Calculations on NiCoLa2Si4 (Amm2) with r²SCAN yield a B of 109 GPa.

With r²SCAN, we obtain for SnCa2O2S2 (C2/m) a B of 64.6 GPa.